When nitrogen vacancy near the Al2O3/GaN(0001) interface (GaN (0001) Ga-face against Al2O3, interface 1, 1.5 Å into GaN, site bonded to 4 Ga) is calculated with HSE (remark: one site in one model; the defect moves or rebonds away from this site), the net spin moment (charge state +1) is 0.00 μB and the shortest distance across the vacancy, Ga-Ga (charge state +1) is 3.22 Å.
We ran HSE on substitutional defect B_S in an unsupported 1T-SnS2 sheet one monolayer thick (remark: the same atoms are lower as another defect; such sites, shapes and spins missed their lab check) and found that its net spin moment (charge 0) is 1 μB, its distance from the B atom to its nearest neighbour, S (charge 0) is 1.82 Å, its Bader charge of the B atom (charge 0) is 0.23 e, its net spin moment (charge -1) is 0.0 μB, its distance from the B atom to its nearest neighbour, S (charge -1) is 1.89 Å and its Bader charge of the B atom (charge -1) is 0.09 e.
When one F atom + free-standing SV graphene (one C vacancy) (activated complex for permeation) is calculated with rev-vdW-DF2 on r²SCAN+rVV10 geometries, the net spin moment is 1 μB.
When In on Te's site in free-standing monolayer 2H-MoTe2 is calculated with HSE (remark: such sites, shapes and spins missed their lab check), the net spin moment (charge +1) is 0.0 μB, the distance from the In atom to its nearest neighbour, Mo (charge +1) is 3.52 Å, the Bader charge of the In atom (charge +1) is 0.47 e, the net spin moment (charge 0) is 3 μB, the distance from the In atom to its nearest neighbour, Mo (charge 0) is 2.95 Å and the Bader charge of the In atom (charge 0) is 0.35 e.
We ran HSE on an O vacancy near the interface of monoclinic HfO2(001) on amorphous SiO2 (5.9 Å into the monoclinic HfO2 from interface 1, at a site bonded to 3 Hf) (remark: one site in one model) and found that its net spin moment (charge state 0) is 0.00 μB and its shortest distance across the vacancy, Hf-Hf (charge state 0) is 3.27 Å.
We ran HSE on W_Ga + H near the interface of amorphous Al2O3 on amorphous InGa3Zn2O8 (d_int = 0.6 Å (in a-InGa3Zn2O8, from interface #1)) (remark: one site in one model) and found that its net spin moment (charge state +1) is 1 μB and its largest Hirshfeld spin of one atom, on W (charge state +1) is 0.81 μB.
We ran HSE on Ga substituting for Hf near the a-HfO2/a-InGaZn4O7 interface (at a depth of 6.1 Å in amorphous HfO2 from interface 1, 7-fold coordinated by O) (remark: one site in one model) and found that its net spin moment (charge state -1) is 0.00 μB, its length of the Ga atom's shortest bond, to O (charge state -1) is 1.871 Å and its intrinsic atomic orbital (IAO) charge of the Ga atom (charge state -1) is 1.03 e.
We ran HSE on missing O atom with Cl added, near the boundary of amorphous SiO2 on amorphous InGaZnO4 (model 2) (d_int = 6.6 Å (in a-InGaZnO4, from interface #1)) (remark: one site in one model) and found that its net spin moment (charge state +1) is 0.00 μB, its length of the Cl atom's shortest bond, to Ga (charge state +1) is 2.256 Å and its intrinsic atomic orbital (IAO) charge of the Cl atom (charge state +1) is -0.11 e.
When interstitial Al inside the layer in free-standing monolayer 2H-WSe2 is calculated with HSE (remark: the same atoms are lower as another defect; the spin is unsure; such sites, shapes and spins missed their lab check), the net spin moment (charge +1) is 2 μB.
When a Si vacancy with added H near the interface of HfO2/SiO2 on Si0.75Ge0.25(001) strained to Si (3.1 Å into the Si0.75Ge0.25 from interface 1, the upper (001) face of Si0.75Ge0.25 against SiO2) is calculated with HSE (remark: one site in one model), the net spin moment (charge state -1) is 0.00 μB, the length of the H atom's shortest bond, to Si (charge state -1) is 1.491 Å and the intrinsic atomic orbital (IAO) charge of the H atom (charge state -1) is -0.08 e.
When interstitial H near the SiO2/4H-SiC interfaces on both polar faces (0.3 Å into the amorphous SiO2 from interface 2, the C face, (000-1), of 4H-SiC against SiO2, bonded to 1 C + 1 Si at charge +1, bonded to 1 Si at charge -1) is calculated with HSE (remark: one site in one model; its depth differs with its charge), the net spin moment (charge state -1) is 0.00 μB, the length of the H atom's shortest bond, to Si (charge state -1) is 1.461 Å and the intrinsic atomic orbital (IAO) charge of the H atom (charge state -1) is -0.18 e.
When O-deficient site (V_O) with added S close to the a-HfO2/a-In3GaZn2O8 interface (d_int = 0.5 Å (in a-In3GaZn2O8, from interface #1)) is calculated with HSE (remark: one site in one model), the net spin moment (charge state +1) is 1 μB, the length of the S atom's shortest bond, to Zn (charge state +1) is 2.229 Å, the intrinsic atomic orbital (IAO) charge of the S atom (charge state +1) is -0.38 e and the largest Hirshfeld spin of one atom, on S (charge state +1) is 0.58 μB.
We ran HSE on interstitial hydrogen near the SiO2/Si(110) heterointerface (bonded to 2 Si (charge +1) or 1 Si (charge -1), 7.7 Å into Si from interface 1) (remark: one site in one model) and found that its net spin moment (charge state +1) is 0.00 μB, its length of the H atom's shortest bond, to Si (charge state +1) is 1.59 Å and its intrinsic atomic orbital (IAO) charge of the H atom (charge state +1) is -0.13 e.
When a near-interfacial silicon vacancy in a SiO2/Si0.75Ge0.25 heterostructure ((001) orientation, Si0.75Ge0.25 strained in plane to match silicon) (distance into Si0.75Ge0.25 from interface 2: 4.8 Å, first coordination shell of 1 Ge and 3 Si) is calculated with HSE (remark: one site in one model), the net spin moment (charge state -2) is 0.00 μB and the shortest distance across the vacancy, Si-Ge (charge state -2) is 3.16 Å.
We ran HSE on an interstitial H atom near the interface of Al0.25Ga0.75N strained in-plane to GaN(0001) (5.0 Å into the Al0.25Ga0.75N from interface 1, the Ga face, (0001), of GaN against Al0.25Ga0.75N, bonded to 1 N at charge +1, bonded to 1 Al + 2 Ga at charge -1) (remark: one site in one model) and found that its net spin moment (charge state -1) is 0.00 μB, its length of the H atom's shortest bond, to Al (charge state -1) is 1.766 Å and its intrinsic atomic orbital (IAO) charge of the H atom (charge state -1) is -0.27 e.
When interstitial H atom in the vicinity of the a-HfO2/a-InGa3Zn2O8 interface (1.4 Å inside a-InGa3Zn2O8 from interface 1, coordinated by 1 O (q = +1) or by 1 In and 1 Zn (q = -1)) is calculated with HSE (remark: one site in one model), the net spin moment (charge state +1) is 0.00 μB, the length of the H atom's shortest bond, to O (charge state +1) is 0.971 Å and the intrinsic atomic orbital (IAO) charge of the H atom (charge state +1) is 0.37 e.
We ran HSE on Sn_Ga + F near the interface of amorphous Al2O3 on amorphous InGaZnO4 (d_int = 0.6 Å (in a-InGaZnO4, from interface #1)) (remark: one site in one model) and found that its net spin moment (charge state +1) is 1 μB and its largest Hirshfeld spin of one atom, on O (charge state +1) is 0.83 μB.
We ran HSE on adsorbed Zr atom (Zr_ad) on free-standing monolayer 1T-ZrSe2 (remark: such sites, shapes and spins missed their lab check) and found that its net spin moment (charge +1) is 3 μB, its net spin moment (charge 0) is 2 μB, its net spin moment (charge -1) is 1 μB and its net spin moment (charge -2) is 0.0 μB.
We ran r²SCAN on atomic Mo incorporated interstitially in silicon-rich a-SiN:H ([H] = 13 at.%) (charge state 0, averaged over cells) (remark: the glass is a bond-switching model) and found that its net spin moment (at the transition state of migration) is 1 μB, its distance from Mo to its nearest atom (at the transition state of migration) is 2.02 Å and its strain energy of the glass (at the transition state of migration) is 4.85 eV.
We ran HSE on an Ga3≡N• dangling bond near the SiO<sub>2</sub>/GaN(1-100) interface (z = 1.0 Å into GaN, with z = 0 at interface 1) (remark: one site in one model) and found that its net spin moment (charge state 0) is 1 μB, its length of the N atom's shortest bond, to Ga (charge state 0) is 1.917 Å, its intrinsic atomic orbital (IAO) charge of the N atom (charge state 0) is -0.57 e and its largest Hirshfeld spin of one atom, on N (charge state 0) is 0.78 μB.
We ran r²SCAN on atomic Cu incorporated interstitially in silicon-rich a-SiN:H ([H] = 13 at.%) (charge state +1, averaged over cells) (remark: the glass is a bond-switching model) and found that its net spin moment (at the transition state of migration) is 0 μB, its distance from Cu to its nearest atom (at the transition state of migration) is 2.16 Å and its strain energy of the glass (at the transition state of migration) is 1.48 eV.
When a single H atom on a freestanding 1H-WS2 monolayer with one S vacancy in the top surface (where it lands from above) is calculated with HSE06-D3(BJ) on r²SCAN+rVV10 geometries, the net spin moment is 1 μB and the calculated gap between the filled and empty levels at Γ (in a periodic sheet of 80 atoms) is 1.10 eV.
When interstitial O atom in the vicinity of the a-HfO2/a-InGaZnO4 interface (3.9 Å from interface 1 in a-HfO2, coordinated by 3 Hf and 1 O in the +2 charge state and by 3 Hf in the -2 charge state) is calculated with HSE (remark: one site in one model; the defect moves or rebonds away from this site; its depth differs with its charge), the net spin moment (charge state -2) is 0.00 μB, the length of the O atom's shortest bond, to Hf (charge state -2) is 2.03 Å and the intrinsic atomic orbital (IAO) charge of the O atom (charge state -2) is -0.77 e.
When an extra La atom in amorphous Si2N2O (charge +1, mean over cells) is calculated with r²SCAN (remark: a learned potential made the glass; the guest binds to a flaw of the glass in some cells), the net spin moment (at the start of migration) is 0 μB, the distance from La to its nearest atom (at the start of migration) is 2.18 Å and the strain energy of the glass (at the start of migration) is 6.48 eV.
When substitutional point defect Y_N in an unsupported h-BN monolayer is calculated with HSE (remark: the same atoms are lower as another defect; the spin is unsure; such sites, shapes and spins missed their lab check), the net spin moment (charge 0) is 0.0 μB.
When an Si2N• center near the Si2N2O/Si(001) interface (d_int = 4.7 Å (in a-Si2N2O, from interface #2)) is calculated with HSE (remark: one site in one model), the net spin moment (charge state 0) is 1 μB, the length of the N atom's shortest bond, to Si (charge state 0) is 1.71 Å, the intrinsic atomic orbital (IAO) charge of the N atom (charge state 0) is -0.74 e and the largest Hirshfeld spin of one atom, on N (charge state 0) is 0.73 μB.
We ran HSE on an O vacancy near the interface of Si4O5N2 on Si(001) (0.6 Å into the amorphous Si4O5N2 from interface 1, at a site bonded to 2 Si) (remark: one site in one model) and found that its net spin moment (charge state +1) is 1 μB, its shortest distance across the vacancy, Si-Si (charge state +1) is 3.97 Å and its largest Hirshfeld spin of one atom, on Si (charge state +1) is 0.55 μB.
We ran HSE on the cross-layer V_Se–Mo_Se complex in freestanding single-layer 2H-MoSe2 (remark: such sites, shapes and spins missed their lab check) and found that its net spin moment (charge 0) is 0.0 μB.
We ran HSE on a vacancy of S in free-standing monolayer 1T-ZrS2 (remark: a carrier spreads over the cell; such sites, shapes and spins missed their lab check) and found that its net spin moment (charge +1) is 1 μB.
We ran HSE on an O vacancy near the interface of Hf0.5Zr0.5O2/SiO2 on Si(001) (0.1 Å into the amorphous Hf0.5Zr0.5O2 from interface 3, the second interface of SiO2 with Hf0.5Zr0.5O2, at a site bonded to 1 Si + 1 Zr) (remark: one site in one model) and found that its net spin moment (charge state +2) is 0.00 μB and its shortest distance across the vacancy, Si-Zr (charge state +2) is 5.03 Å.
When near-interface O vacancy in GeO2/Ge(001) (at a depth of 1.5 Å in amorphous GeO2 from interface 1, 2-fold coordinated by Ge) is calculated with HSE (remark: one site in one model), the net spin moment (charge state 0) is 0.00 μB and the shortest distance across the vacancy, Ge-Ge (charge state 0) is 2.51 Å.
When a near-interfacial H_i defect in the Al2O3-on-4H-SiC(0001) structure (3.7 Å into the amorphous Al2O3 from interface 1, the Si face, (0001), of 4H-SiC against Al2O3, bonded to 1 O at charge +1, bonded to 2 Al at charge -1) is calculated with HSE (remark: one site in one model), the net spin moment (charge state 0) is 1 μB, the intrinsic atomic orbital (IAO) charge of the H atom (charge state 0) is 0.09 e and the largest Hirshfeld spin of one atom, on H (charge state 0) is 0.61 μB.